Formula & System & Functional & Remark & Result \\
\hline
H interstitial near the Al2O3/Al0.25Ga0.75N(0001) interface & interface 1: amorphous Al2O3 on the (0001) Ga-terminated face of Al0.25Ga0.75N, site 4.8 Å into the Al2O3, bonded to 1 O at q = +1, to 1 Al at q = -1 & HSE06 & one site in one model; this method missed its lab check & E_t − E_v (+1/-1), Al0.25Ga0.75N 3.27 eV; energy from the +1/-1 defect transition level up to the Al0.25Ga0.75N CBM 0.45 eV; (+1/-1) charge transition level above the a-Al2O3 VBM 3.88 eV; E_CBM(a-Al2O3) − ε(+1/-1) 1.56 eV \\
interstitial H near SiO2 on polar Al0.25Ga0.75N faces & interface 2: amorphous SiO2 on the (000-1) N-terminated face of Al0.25Ga0.75N, site 3.6 Å into the SiO2, bonded to 1 O at q = +1, to 1 Ga at q = -1 & TASK & one site in one model; includes a wider rearrangement of the stack; the same calculation in HSE06 missed its lab check & E_t − E_v (+1/-1), Al0.25Ga0.75N 2.76 eV \\
Si DB (3 N back-bonds) with As on the Si site, Si3N4 on polar Al0.25Ga0.75N, near-interface & 5.1 Å into amorphous Si3N4 from interface 2 (N face, (000-1), of Al0.25Ga0.75N) & HSE06 & one site in one model; this method missed its lab check & E_t − E_v (0/-1), Al0.25Ga0.75N 3.02 eV; E_t − E_v (-1/-2), Al0.25Ga0.75N 3.57 eV \\